Formula & Space group & System & Theory & Remark & Result \\
\hline
HfWTi$_{3}$C$_{5}$ & R3m & - & PET-OMAD-S (machine-learned potential) & - & lowest ω$_{opt}$(Γ) (< 0 if imaginary) 91.71 1/cm \\
ZnO & - & at a pressure of 10 GPa & PBE & - & lowest ω$_{opt}$(Γ) (< 0 if imaginary) 85.19 1/cm \\
HgS & P6$_{3}$mc & under biaxial strain of +2.25% in the (0001) plane, other dimensions fixed & PET-MAD-S 1.6 (machine-learned potential) & - & lowest ω$_{opt}$(Γ) (< 0 if imaginary) 20.02 1/cm \\
YLuO3 & P3m1 & - & PBEsol & - & lowest ω$_{opt}$(Γ) (< 0 if imaginary) 122.7 1/cm; one-third of the trace of the high-frequency dielectric tensor 4.440; static refractive index n(0) averaged over directions 2.107; signed birefringence (n$_{ε}$ − n$_{ω}$) -0.036 \\
Heusler Rh$_{2}$CuSn & Fm$\bar{3}$m & - & r2SCAN & - & lowest ω$_{opt}$(Γ) (< 0 if imaginary) 171.4 1/cm \\
Pb$_{2}$HfZrO$_{6}$ & Fm$\bar{3}$m & - & SevenNet-0 (machine-learned potential) & - & lowest ω$_{opt}$(Γ) (< 0 if imaginary) -175.2 1/cm \\
ZnHgS2 & P3m1 & - & MACE-MPA-0 (machine-learned potential) & - & lowest ω$_{opt}$(Γ) (< 0 if imaginary) 46.24 1/cm \\
GeSn5N8 & R-3m & - & PET-MAD-S 1.6 (machine-learned potential) & - & lowest ω$_{opt}$(Γ) (< 0 if imaginary) 111.2 1/cm \\
YGaN$_{2}$ & P3m1 & - & MACE-MPA-0 (machine-learned potential) & - & lowest ω$_{opt}$(Γ) (< 0 if imaginary) -209.4 1/cm \\
K$_{3}$Sb & P6$_{3}$/mmc & at a pressure of 1.5 GPa & r2SCAN & - & lowest ω$_{opt}$(Γ) (< 0 if imaginary) 40.71 1/cm \\
NaMgBO$_{3}$ & C2/c & -0.5% [100] uniaxial strain & PBE & - & lowest ω$_{opt}$(Γ) (< 0 if imaginary) 58.79 1/cm; one-third of the trace of the high-frequency dielectric tensor 2.707; static refractive index n(0) averaged over directions 1.645 \\
ordered W$_{0.5}$Mo$_{0.5}$Se$_{2}$ & P$\bar{6}$m2 & - & rev-vdW-DF2 & - & lowest ω$_{opt}$(Γ) (< 0 if imaginary) 23.73 1/cm \\
CrZr$_{2}$N$_{3}$ & I4/mmm & - & MACE-MPA-0 (machine-learned potential) & - & lowest ω$_{opt}$(Γ) (< 0 if imaginary) 131.1 1/cm \\
RuNi & P4/mmm & - & LDA & - & lowest ω$_{opt}$(Γ) (< 0 if imaginary) 183.4 1/cm \\
TiVC$_{2}$ & P4/mmm & - & LDA & - & lowest ω$_{opt}$(Γ) (< 0 if imaginary) 297.2 1/cm \\
CSi$_{9}$ & R3m & - & GFN1-xTB (tight binding) & - & lowest ω$_{opt}$(Γ) (< 0 if imaginary) 46.72 1/cm \\
HfS2 & - & sheet, +1.5% biaxial strain in its plane & MS2 & - & lowest ω$_{opt}$(Γ) (< 0 if imaginary) 153.1 1/cm \\
ordered CdSe$_{0.5}$Te$_{0.5}$ & P3m1 & - & bond-order (force field) & - & lowest ω$_{opt}$(Γ) (< 0 if imaginary) 55.91 1/cm \\
ordered Si$_{0.5}$Ge$_{0.5}$ & P2$_{1}$/m & under biaxial strain of +2% in the (001) plane, other dimensions fixed & Tersoff (force field) & - & lowest ω$_{opt}$(Γ) (< 0 if imaginary) 124.5 1/cm \\
monoclinic InSe & - & under biaxial strain of +3.6% in the (001) plane, other dimensions fixed & PET-MAD-S 1.6+D3(BJ) (machine-learned potential) & doubtful: it relaxed to a cell whose proportions differ from the given one's by over 8% & lowest ω$_{opt}$(Γ) (< 0 if imaginary) 62.78 1/cm \\
Ba$_{2}$ZrTiO$_{6}$ & Amm2 & under biaxial strain of +2% in the (100) plane, other dimensions fixed & PBE & - & lowest ω$_{opt}$(Γ) (< 0 if imaginary) 69.67 1/cm \\
rock salt SiC & Fm$\bar{3}$m & (001) biaxial strain, ε = +3% & PBEsol & - & lowest ω$_{opt}$(Γ) (< 0 if imaginary) 216.2 1/cm \\
Ge3Si & R3m & - & PET-OMat-S (machine-learned potential) & - & lowest ω$_{opt}$(Γ) (< 0 if imaginary) 66.51 1/cm \\
Ba$_{2}$SrNb$_{3}$O$_{9}$ & P$\bar{3}$m1 & - & SevenNet-l3i5 (machine-learned potential) & - & lowest ω$_{opt}$(Γ) (< 0 if imaginary) 67.30 1/cm \\